## MoPd<sub>3</sub> (space group R-3m)
r²SCAN results
phonon-limited resistivity at 300 K along the most conductive direction (r2SCAN, with any spin-orbit correction): 12.63 uOhm cm

## Ti3Ag (space group P4/nmm)
r²SCAN results
ΔH<sub>f</sub>: 0.03 eV per atom

## Sb<sub>2</sub>TeSe<sub>2</sub> (space group R3m)
r2SCAN with independent particles and HSE06's gap results
spread in the absorption edge across light polarizations: 0.02 eV
IPA optical dielectric constant: 35.79
maximum theoretical power conversion efficiency (PCE) of a solar absorber layer 500 nm thick: 12.0 %
absorption coefficient at 589 nm: 91.65 per μm

## AgHgCdAlS<sub>4</sub> (space group I-4), carriers: electrons
a thermal average over PBEsol's bands (fitted to HSE06's) results
HSE06 conductivity effective mass of electrons: 0.206 m0

## SnTe (space group Pnma), temperature: 600, bands: hse06, carriers: electrons, doping: 19
r2SCAN's bands fitted to HSE06's (with spin-orbit coupling) results
SOC-included HSE06 gap of the input bands: 0.37 eV

## Zr2GaN (space group P63/mmc)
r²SCAN results
phonon-limited resistivity at 300 K along the most conductive direction (r2SCAN, with any spin-orbit correction): 27.91 uOhm cm

## Na<sub>2</sub>In<sub>2</sub>GeS<sub>6</sub> (space group Cc)
r2SCAN, static, by perturbation theory results
max. static d<sub>eff</sub> (all polarizations parallel): 8.44 pm/V
powder average of the second-order non-linear coefficient d at zero frequency: 4.58 pm/V

## Mn<sub>6</sub>RuRh (space group P4/mmm)
r²SCAN results
volumetric mass density: 7.92 g/cm3
energy above the convex hull of competing phases: 6 meV atom⁻¹
E<sub>coh</sub> per atom: 4.12 eV per atom
total density of states (TDOS) at E<sub>F</sub>: 0.44 per eV per atom

## MgCdSi<sub>2</sub>P<sub>4</sub> (space group I-4), temperature: 300, grain: 50, mass of: Cd, mass: 24.3
Boltzmann equation in r2SCAN+rVV10, with Cd's mass set to 24.3 results
directionally averaged κ<sub>L</sub> at 300 K from the r2SCAN phonon BTE with one element's mass altered: 25.88 W/(m·K)
lattice thermal conductivity along the most conductive direction at 300 K (BTE, r2SCAN, atomic mass of one element changed): 26.12 W/(m·K)
lattice thermal conductivity along the least conductive direction at 300 K (BTE, r2SCAN, one element's atomic mass modified): 25.76 W/(m·K)
lattice thermal conductivity anisotropy κ<sub>max</sub>/κ<sub>min</sub> at 300 K with one element's mass changed (BTE, r2SCAN): 1.01
direction-averaged κ<sub>L</sub> at 300 K without isotope scattering (r2SCAN phonon BTE, modified atomic mass for one element): 26.30 W/(m·K)
mean phonon Γ/ω at 300 K (r2SCAN BTE, atomic mass of one species altered): 0.60 %

## Ba<sub>3</sub>In<sub>2</sub>O<sub>6</sub> (space group I4/mmm)
r²SCAN results
lattice contribution to the thermal conductivity at 300 K, maximized over direction (Boltzmann equation, r2SCAN functional): 2.63 W/(m·K)

## HfFeGe (space group P-62m)
r²SCAN results
volumetric mass density: 10.93 g/cm3
energy above the convex hull of competing phases: 20 meV atom⁻¹
E<sub>coh</sub> per atom: 5.54 eV per atom
total density of states (TDOS) at E<sub>F</sub>: 0.43 per eV per atom

## GaSiTe3 (space group P-31m)
r2SCAN+rVV10 results
lattice contribution to the thermal conductivity at 300 K, maximized over direction (Boltzmann equation, r2SCAN functional): 1.51 W/(m·K)

## BaTi<sub>2</sub>O<sub>5</sub> (space group Pnma)
a fit to the RPA's screening (on r2SCAN's bands) results
inverse screening length: 1.38 Å⁻¹

## CuScSe<sub>2</sub>(0 0 1) surface (space group C2/m)
r²SCAN results
surface energy: 0.27 J/m2

## Lu<sub>2</sub>ZrO<sub>5</sub> (space group C2/c)
r²SCAN results
mean atomic volume: 13.8 Å³ per atom

## Cd2Ti3O8 (space group P63mc)
r2SCANh results
remark: without LO-TO splitting
highest optical phonon frequency at Γ: 735 cm⁻¹